| crystal | space group | case | functional | remark | result |
|---|---|---|---|---|---|
| gaseous Ru(acac)⁻ | - | quintet, anion of: (acetylacetonato)ruthenium | ωB97M-V//ωB97X-D3(BJ) | the singlet is spin-contaminated, so the true gap may differ much | spin-splitting energy E_singlet − E_quintet (no ZPE) 0.32 eV |
| amorphous In-Zn oxide (In:Zn = 1:1) | - | Zn atom (bonded to 4 O; 2.28 Å from the defect) at an O vacancy (charge +2; the missing O was bonded to 1 In and 3 Zn; nearest metals Zn at 2.3 Å, Zn at 2.3 Å, Zn at 2.5 Å, In at 2.5 Å and Zn at 3.0 Å) | HSE06 on r²SCAN geometries | such values missed their lab check; a learned potential made the glass; the sign means little, as η is near 1 | ⁶⁷Zn NMR quadrupolar coupling parameter C_Q -19.2 MHz |
| MoNi3 | Pmmn | with the a axis shorter than b | r²SCAN + Boltzmann transport | this method missed its lab check | phonon-limited electrical resistivity along a at 373 K 59.7 uOhm cm; b-axis phonon-limited resistivity at 373 K 12.7 uOhm cm; electrical resistivity due to phonon scattering at 373 K, current along c 78.2 uOhm cm; directionally averaged electron-phonon resistivity at 373 K 27.7 uOhm cm |
| SiBrCl/TiSi2(021) adsorption system (C49 phase, Si outermost layer, axes ordered a < c < b) | - | - | RPBE//rev-vdW-DF2 | the same calculation in rev-vdW-DF2 missed its lab check; some starts fell apart, so it may be short-lived | formation energy ΔE_f with respect to gaseous HCl, SiH4, HBr and H2 -1.59 eV |
| extra Al atom in borosilicate glass with four B to 15 Si | - | in charge state +1, E_F = (E_VBM + E_CBM)/2, averaged over the most favourable site per cell | HSE06 on r²SCAN geometries | not checked against measurements; the glass is a bond-switching model | dissolution energy with respect to a free Al atom -2.25 eV |
| gaseous AlH(CF3) | - | name: hydrido(trifluoromethyl)aluminium | PBE0-D3(BJ)//ωB97X-D3(BJ) | not checked against measurements | ionisation energy (vertical) 8.63 eV; adiabatic ionization energy (rearranged cation) 6.39 eV; vertical electron affinity EA_v 1.29 eV; EA_ad 1.73 eV; vertical photodetachment energy of the anion 2.11 eV |
| a-InGaZnO (In:Ga:Zn = 10:1:1) | - | O atom (bonded to 3 In and 1 Ga; 3.68 Å from the defect) at interstitial H (charge -1; as H on metal; nearest metals In at 1.9 Å, In at 2.3 Å, In at 2.9 Å, Ga at 3.1 Å and Ga at 3.4 Å) | r2SCAN | not checked against measurements; a learned potential made the glass; usually not the lowest form at this charge; without the cell's charged background, about 0.2 eV higher per unit of positive charge; with the core hole its sign may differ | initial-state O 1s core-level binding energy shift relative to the O average in the defect-free film 0.41 eV; initial-state chemical shift of the O 1s XPS binding energy from the same atom's defect-free value 0.02 eV |
| monoclinic (P21/c) HfO2 with Mg on 3.12% of the cation sites and compensating vacancies on 1.56% of the O sites | - | clamped to the polar phase's (001) plane at -3% biaxial strain, in its own lowest orientation, one quasi-random Hf31MgO63 cell | r²SCAN+rVV10 | - | mass density ρ 10.376 g/cm3; effective infrared-active mode frequency 370 cm-1 |
| P42/nmc tetragonal ZrO2, Ga on 6.25% of cation sites, compensating O vacancies on 1.56% of O sites | - | epitaxially strained to the (111) plane of the polar phase at -3% biaxial strain, in its own lowest-energy orientation, single Zr30Ga2O63 SQS | r²SCAN+rVV10 | the tetragonal cell is distorted, and is tetragonal only on average | mean Born charge of gallium 3.40 e; mean Born charge of zirconium 5.33 e; mean Born charge of oxygen -2.64 e |
| the reaction CHC(O)O* → CO2* + CH* on Rh(211) | - | - | harmonic transition-state theory on RPBE//rev-vdW-DF2 | - | log10 of the forward rate constant in s⁻¹ at 200 °C 5.2; log10 of the forward rate constant in s⁻¹ at 300 °C 6.6; log10 of the forward rate constant in s⁻¹ at 400 °C 7.6; 300 °C reverse rate constant per site at unit coverages, log10(k/s⁻¹) 1.6 |
| Si0.5Ge0.5(100) with each Si–Ge dimer capped by OH at Si and H at Ge, alternating sides along the row | - | etch step (*Ge)(*GeH)(*Si)Si(OH) + HF(g) + HF(g) → (*Ge)(*Si)SiF(OH) + *GeH2 + HF(g) (HF breaking the Si-Ge dimer bond, with a second HF as the proton's relay), target Si bound before the step to O at 1.66 Å, another Si at 2.36 Å and two Ge neighbours at 2.40 and 2.46 Å, 2.46 Å bond severed, in-plane cell area 1.22 nm² | transition-state theory on HSE06-D3(BJ)//r²SCAN+rVV10 with a ωB97M-V cluster correction | r2SCAN+rVV10 missed its lab check on barriers; one random arrangement of the alloy | log10(k/s⁻¹) for barrier crossing from the adsorbed state at 25 °C -12.3; log10(k/s⁻¹) for barrier crossing from the adsorbed state at 250 °C -1.7; log10(k/s⁻¹) for barrier crossing from the adsorbed state at 600 °C 3.9 |
| the gas-phase dissociative ionization e⁻ + Rh(PF3)4 → Rh(PF3)3 + PF3⁺ + 2 e⁻ | - | - | r²SCAN-D4//ωB97X-D3(BJ) | not checked against measurements | 0 K thermochemical limit for the reaction 12.48 eV |